Calculated properties

| Crystal | Symmetry | Case | Method | Remark | Average electron effective mass [mₑ] | experiment |
|---|---|---|---|---|---|---|
| SnGeSi$_2$O$_8$ | Imm2, No. 44 | biaxially strained by +2% in the (010) plane | DFT-PBEsol | - | 0.28 | - |
| InLiBr$_4$ | Cmmm, No. 65 | - | DFT-r2SCAN | - | 0.33 | - |
| In$_2$O$_3$ | P3$_1$21, No. 152 | - | DFT-PBEsol | doubtful: the gap is so narrow that the bands may be inverted | 0.13 | In2O3 (cubic, Ia-3): electron mass = 0.3 m_e |
| NaLiTaNbO6 | R3 | - | DFT (LDA) | - | 1.06 | - |
| AlInCu$_2$O$_4$ | P2/m, No. 10 | biaxially strained by -1.6% in the (001) plane | DFT-PBE | - | 0.53 | - |
| CaB$_2$PtO$_6$ | R-3, No. 148 | biaxially strained by +0.5% in the (10-10) plane | SCAN | doubtful | 2.37 | - |
| HfNF | F-43m, No. 216 | - | r2SCAN+D3(BJ)-ATM | - | 1.17 | - |
| paraelectric SbSI | Pnma | +2.4% uniaxial strain along [010], other dimensions held | rev-vdW-DF2 | - | 0.34 | - |
| SrK$_4$Se$_2$I$_2$ | P4/mmm, No. 123 | - | DFT-PBEsol | - | 0.34 | - |
| SnSiO4 | Pc | +4.5% biaxial strain in the (001) plane | GLLB-SC | - | 0.68 | - |
| Mo$_2$LaLiO$_8$ | I-4, No. 82 | - | DFT-PBEsol | doubtful | 2.28 | - |
| Ba2GaTaO6 | P4/mmm | - | WC | - | 0.42 | - |
| BaSrTi2O6 | P4/mmm | at 3 GPa | rev-vdW-DF2 | - | 0.56 | - |
| NiHfGe | F-43m, No. 216 | - | DFT-r2SCAN | - | 0.65 | - |
| Al$_2$GaInSb$_4$ | Pmm2, No. 25 | at p = 3 GPa | DFT-PBEsol | - | 0.13 | - |
| Ga$_2$InScO$_6$ | R3, No. 146 | biaxially strained by -0.75% in the (0001) plane | DFT (LDA) | - | 0.30 | - |
| Zn2GeSiN4 | P21 | - | DFT-r2SCAN | - | 0.27 | - |
| Ge$_2$SbBiS$_5$ | P3m1, No. 156 | - | rev-vdW-DF2 | - | 0.23 | - |
| InGaSSe | P-6m2 | - | rVV10 | - | 0.07 | - |
| MoWTe$_4$ | P-6m2, No. 187 | - | DFT-PBEsol | - | 0.44 | - |
| alpha-LiH2N | I-4 | +0.75% shear strain between [001] and [110] | DFT-PBEsol | - | 0.55 | - |
| AlScIn$_2$N$_4$ | Cm, No. 8 | - | DFT (LDA) | - | 0.18 | - |
| Al12As9SbP2 | Pm | -1.2% biaxial strain in the (010) plane | DFT-PBE | - | 0.32 | - |
| NiPtZr$_2$Ge$_2$ | P-4m2, No. 115 | same cell size and shape as Ti$_2$PtNiGe$_2$ | DFT-r2SCAN | - | 0.75 | - |